Within DFT (LDA), Ruddlesden-Popper Sr2SnO4 (stress-free, space group P42/ncm, the ideal Ruddlesden-Popper cell's axes a ≤ b, single domain at 0 K and fixed strain) is found to have a static dielectric constant ε_0 in the a direction of 15.5, a static dielectric tensor component ε_bb of 15.5 and a static dielectric constant along c of 11.3.
The reaction Si2H6(g) → SiH3* + SiH3* (dissociative adsorption; SiH3 goes to the Si atom and SiH3 to the Sn atom) at the two atoms of one dimer (bare Si and bare Sn) on otherwise H-covered Si(001)-2×1 (2.36 nm² cell) was studied in r2SCAN+rVV10 (remark: this method missed its lab check on barriers; one fragment hasn't reached its own site), where its forward reaction barrier from the adsorbed state equals 0.44 eV, its relative energy of the transition state (zero = separated reactants) equals -0.10 eV and its overall kinetic barrier (largest cumulative energy climb between any state and a later one) equals 0.44 eV.
As(Ge) in rutile GeO2 [P4_2/mnm, No. 136] (charge +1, atom: O with 1 As at 1.83 Å and 2 Ge at 1.91 to 1.97 Å, 1.8 Å from the defect) was studied in PBEsol ΔSCF on r2SCAN geometries (remark: such values missed their lab check), where its change in oxygen 1s binding energy from its perfect-crystal value equals 0.68 eV.
Within harmonic transition-state theory on optB88-vdW//rev-vdW-DF2, H2O* dissociation to OH* + H* on O/Ru(10-15) with 8.9 O atoms/nm² (simulation cell of 1.35 nm² in the surface plane) (remark: the same calculation in rev-vdW-DF2 missed its lab check on clean surfaces' barriers; the layer rearranges into a higher form than its reference, and a lower one may exist; the search may have missed a lower arrangement of the layer) is found to have a log10 k_fwd (s⁻¹) at 200 °C of -1.0, a log10 k_fwd (s⁻¹) at 300 °C of 1.5, a log10 k_fwd (s⁻¹) at 400 °C of 3.3, a log10 k_b (s⁻¹ per site, unit coverages) at 300 °C of 5.6 and a log10(reaction probability per collision from the gas) at 300 °C, site blocking by the layer ignored of -6.4.
the gas-phase reaction WO2Br2 → WO2Br + Br was studied in a collision-limit estimate on r2SCAN-D4//PBE0-D3(BJ) with Lindemann falloff (remark: not checked against measurements), where its log10 of the upper-bound rate coefficient in s⁻¹ (300 °C, 100 Pa N2 buffer gas) equals -19.6.
the reaction CHC* → C2* + H* on Ni/Si-terminated NiSi(111) was studied in optB88-vdW//rev-vdW-DF2 (remark: the same calculation in rev-vdW-DF2 missed its lab check; the surface itself rearranges), where its activation energy from the adsorbed reactant equals 1.01 eV.
Within r2SCAN+rVV10, the reaction Ag* + Cl* + SMe2(g) → Ag vacancy + AgCl(SMe2)(g) at a top Ag atom (originally bonded to 4 Cl) on (100) facet of AgCl (lateral cell area of 1.81 nm²) (remark: not checked against measurements; the whole slab distorted, so it may not be the real surface) is found to have a ΔE_rxn per atom removed (overall reaction) of 1.50 eV.
Within rev-vdW-DF2, the surface reaction SiBrCl3(a) → SiCl3(a) + Br(a) on the Si termination of TiSi(210) (unit cell axes b < c < a) (remark: this method missed its lab check) is found to have an activation energy from the adsorbed reactant of 0.29 eV and an energy of the activated complex relative to the reactant in the gas phase of -0.38 eV.
an adlayer of atomic Rh on Rh(111) (1.01 nm² cell) was studied in r2SCAN+rVV10//rev-vdW-DF2 (remark: not checked against measurements; the slab's lower magnetic state isn't used), where its average formation energy per adsorbate at a coverage of 1.0 nm⁻², relative to bulk Rh equals 1.62 eV and its average formation energy per adsorbate at a coverage of 15.9 nm⁻², relative to bulk Rh equals 0.00 eV.
Within RPBE on r2SCAN+rVV10 geometries, a short-circuited Ru(0001)/Hf0.5Zr0.5O2(111)/Ru(0001) capacitor with a polar Pca2_1 film (6 cation monolayers, chemically ordered, hcp Ru epitaxially strained to the film, sharp interfaces, monodomain, P referenced to Fm-3m fluorite, 1/4 ML O added at the top interface (1 ML = one per outermost cation), P pointing down) (remark: not checked against measurements) is found to have an out-of-plane electric field E_z inside the film (negative if antiparallel to P) of 0.9 MV/cm.
Within DFT-r2SCAN, Ge (Fd-3m) with B on 1.56% of the Ge sites (6.8×10²⁰ cm⁻³) (periodic array of neutral dopants, at the undoped r2SCAN lattice, no spin-orbit coupling, conduction band edge taken at L) (remark: not checked against measurements) is found to have a Γ-valley offset from the conduction band edge in the undoped material of -0.062 eV, a Gamma-valley energy shift with respect to the CB edge due to doping of -0.004 eV, an energy separation of the Δ valley at 0.81 ΓX from the conduction band edge in the undoped material of 0.346 eV and a doping-induced shift of the conduction band valley at 0.81 of the way from Γ to X relative to the band edge of 0.012 eV.
Within r2SCAN+rVV10, cubic rocksalt (B1) Al0.67Sc0.33N with 16.7% gadolinium substitution on the cation sublattice (cell and ions relaxed to zero stress, single Al24Sc16Gd8N48 SQS cell) is found to have a cell volume normalized per cation site of 21.46 Å3.
Within PBE0-D3(BJ)//ωB97X-D3(BJ), the reaction TiOCl2(g) + e⁻ → TiOCl⁻(g) + Cl(g) (remark: not checked against measurements) is found to have a 0 K thermochemical threshold energy of 2.95 eV.
dissociative ionization of gaseous GaFBr into GaF + Br⁺ + 2 e⁻ by electron impact was studied in r2SCAN-D4//ωB97X-D3(BJ) (remark: not checked against measurements), where its 0 K thermochemical threshold energy equals 13.40 eV.
SiFCH3 adsorbed on the Ir(111) surface was studied in rev-vdW-DF2, where its q_ads (Bader) equals 0.82 e, its work function shift on adsorption at 1 adsorbate per 1.03 nm² equals -0.25 eV and its largest harmonic frequency of the adsorbed species equals 3018 cm⁻¹.
Lu-doped wurtzite AlN with Lu on 16.7% of cation sites ((0001)-oriented film at 0% biaxial strain, single Al40Lu8N48 special quasirandom structure) was studied in r2SCAN+rVV10, where its ρ equals 4.850 g/cm³, its ω_eff,⊥ of the polar phonons (⊥ c) equals 626 cm⁻¹ and its effective polar-mode frequency along the c-axis equals 544 cm⁻¹.
CH2NC on Al/Rh-terminated RhAl(110) was studied in r2SCAN+rVV10//rev-vdW-DF2 (remark: the same calculation in rev-vdW-DF2 missed its lab check), where its formation energy w.r.t. CH4(g) + NH3(g) + H2(g) equals 3.94 eV.
Within ωB97M-V//ωB97X-D3(BJ), the BeI + I⁺ dissociation channel of isolated BeI2⁺ (remark: not checked against measurements) is found to have a dissociation energy at 0 K of 4.52 eV.
Mg(i) in monoclinic As2Se3 [C2/m, No. 12] was studied in r2SCAN+rVV10, where its nearest-neighbor Mg-Se distance (charge state +2) equals 2.67 Å and its nearest-neighbor Mg-Se distance (charge state 0) equals 2.54 Å.
the gas-phase dissociative ionization e⁻ + GeCl3(NEtMe) → GeCl3⁺ + NEtMe + 2 e⁻ was studied in PBE0-D3(BJ)//ωB97X-D3(BJ) (remark: not checked against measurements), where its 0 K thermochemical threshold energy equals 11.42 eV.
Y(Ta) in B-O5Ta2 was studied in DFT-HSE06 (remark: a further charge may be stable), where its highest stable charge state equals 0.00 e and its lowest charge state that is stable equals -2 e.
The etch step CH3Cl(g) → CH3 (on 1 N) + Cl (on 1 Ga) (CH3Cl breaking its C-Cl bond) on bare (10-10) surface of GaN (periodic slab with a lateral area of 0.99 nm²) was studied in transition-state theory on rev-vdW-DF2//r2SCAN+rVV10 (remark: not checked against measurements), where its log10(r/s⁻¹) for barrier crossing per vacant site from the gas at 1 Torr and 250 °C equals -4.1, its log10(r/s⁻¹) for barrier crossing per vacant site from the gas at 1 Torr and 600 °C equals -1.5, its common logarithm of the rate coefficient in s⁻¹ for crossing the barrier from the adsorbed state at 25 °C equals -10.0, its common logarithm of the rate coefficient in s⁻¹ for crossing the barrier from the adsorbed state at 250 °C equals -0.6 and its common logarithm of the rate coefficient in s⁻¹ for crossing the barrier from the adsorbed state at 600 °C equals 4.4.
An F atom (in F5Mo; bonded to Mo, and to Ru of the surface) of reacted MoF6 (split into F5Mo (on Al and Ru) and F (on Al and Ru)) on bare RuAl(110) surface (coverage 1.00 × 10¹⁴ cm⁻²) was studied in r2SCAN ΔSCF on r2SCAN+rVV10 geometries (remark: not checked against measurements; other products may be lower), where its chemical shift of the fluorine 1s binding energy relative to fluorine bonded to molybdenum in MoF6 vapour, corrected by adding the work function of the adsorbate-free surface equals -4.09 eV, its F 1s CLS in the initial-state approximation, relative to F bonded to Mo in gas-phase MoF6, after addition of the adsorbate-free slab's work function equals -1.36 eV and its final-state contribution to the F 1s core-level shift relative to F bonded to Mo in gas-phase MoF6, with the work function of the adsorbate-free surface added equals -2.73 eV.
Within r2SCAN+rVV10, a C atom (bonded to 3 H and In, and to Mo of the surface) of intact adsorbed InMe3 on bare Mo(110) surface (coverage 0.89 × 10¹⁴ cm⁻²) (remark: partly dissociated, with a bond stretched by over 18%; at best metastable, as a reacted form is lower) is found to have a shortest C–H bond length of 1.09 Å, a largest bonded C–H distance of 1.14 Å, a d_C-In of 2.58 Å, a C–Mo(surf) bond length of 2.21 Å and a height along the surface normal, measured from the adsorbate-free slab's topmost heavy atom of 2.4 Å.
atomic Co adsorbed on Co/Si-terminated CoSi(100) was studied in rev-vdW-DF2 (remark: this method missed its lab check), where its formation energy against Co(s) equals 1.12 eV.
the dissociation of adsorbed CHNH into adsorbed CH and NH on Si-terminated C49 TiSi2(021) (lattice parameters a < c < b) was studied in harmonic transition-state theory on rev-vdW-DF2 (remark: this method missed its lab check on barriers), where its log10 k_fwd (s⁻¹) at 200 °C equals 7.0, its log10 k_fwd (s⁻¹) at 300 °C equals 8.0, its log10 k_fwd (s⁻¹) at 400 °C equals 8.8 and its log10 k_b (s⁻¹ per site, unit coverages) at 300 °C equals -3.4.
Within HISS + transition-state theory with a kT/h prefactor, a Si dangling bond (backed by two Si and one Ge, a centre of the Pb family) near the interface of SiO2 on Si0.75Ge0.25(001) with the in-plane lattice parameter of the Si0.75Ge0.25 fixed to that of Si (0.9 Å into the Si0.75Ge0.25 from interface 1, total charge 0, reaction: Si-H + H′2 → Si-H′ + HH′) (remark: one path at one site in one model; the same calculation in HSE06 missed its lab check) is found to have a lg(k_f/s⁻¹), ZPE-corrected, at 125 °C of -20.9, a lg(k_f/s⁻¹), ZPE-corrected, at 400 °C of -6.9, a log10(k_rev/s⁻¹) with zero-point energy correction at 125 °C of -19.5 and a log10(k_rev/s⁻¹) with zero-point energy correction at 400 °C of -6.1.
Within DFT-HSE06, Al(Zr) in baddeleyite (O2Zr) (charge-state-specific ground-state geometry) (remark: not checked against measurements) is found to have a defect relaxation volume in charge state -1 at E_F = E_VBM of -5.0 Å3, a relaxation volume in charge state -1 with the Fermi level at the conduction band minimum of -4.4 Å3, a change in formation energy per unit tensile biaxial strain in the (001) plane for charge state -1 with the Fermi level at the valence band maximum of 134 meV/% and a slope of defect formation energy vs. tensile strain, uniaxial stress along [100], charge -1, Fermi level at the valence band edge of 0 meV/%.
Within PBE0-D3(BJ)/SMD//B3LYP-D4, Si(OH)3–NHBH2 + H2O (aqueous Si–N cleavage assisted by H3PO4, SiBN cluster model) (direct reaction in 1 M etchant without forming an adduct, 3 extra explicit solvent waters) (remark: this method missed its lab check) is found to have a free energy of the pre-reaction complex with respect to the isolated reactants at 25 °C of 17.5 kJ mol⁻¹, a ΔG‡ relative to separated reactants (Si-O forming, Si-N breaking, 25 °C) of 96.9 kJ mol⁻¹ and a Gibbs free energy change from the separated reactants to the product complex at 25 °C of -18.8 kJ mol⁻¹.
An In atom (neighbours O at 2.03, 2.13, 2.15, 2.17 and 2.24 Å; nearest metal Ga at 3.17 Å; 4.13 Å from the defect) at an O vacancy (charge +1; the missing O was bonded to 1 In, 2 Ga and 1 Zn; nearest metals Ga at 1.9 Å, Zn at 2.0 Å, In at 2.3 Å, Ga at 2.5 Å and Ga at 3.1 Å) in amorphous multicomponent oxide with In, Ga and Zn cations in a mole ratio of 1:2:1 was studied in DFT-r2SCAN (remark: a learned potential made the glass; this form is never the stable one in HSE06), where its spin-up minus spin-down s-electron count in the atomic PAW sphere equals 0.005 electrons, its p spin population ρ_p inside the atom's PAW sphere equals 0.001 electrons and its atomic d spin population ρ_d within the PAW radius equals 0.001 electrons.
An O atom (bonded to 2 In and 2 Zn; 3.44 Å from the defect) at an O vacancy (charge +2; the missing O was bonded to 2 In and 1 Zn; nearest metals In at 2.0 Å, In at 2.1 Å, Zn at 2.3 Å, Ga at 3.1 Å and Zn at 3.2 Å) in amorphous InGaZnO4 of low density (5.24 g/cm³) was studied in DFT-r2SCAN (remark: such values missed their lab check; a learned potential made the glass; includes a lasting rearrangement of the glass; the sign means little, as η is near 1), where its ¹⁷O NMR quadrupolar coupling parameter C_Q equals -3.94 MHz and its EFG asymmetry parameter η equals 0.92.
Within DFT-PBEsol, wurtzite Al0.75Sc0.25N with Hf on 12.5% of the cation sites and compensating vacancies on 4.17% of the cation sites (stress-free, one quasi-random Al28Sc12Hf6N48 cell, single domain) (remark: not checked against measurements) is found to have an elastic modulus C11 of 271 GPa, an elastic modulus C12 of 157 GPa, an elastic modulus C13 of 126 GPa, an elastic modulus C33 of 165 GPa and an elastic modulus C44 of 107 GPa.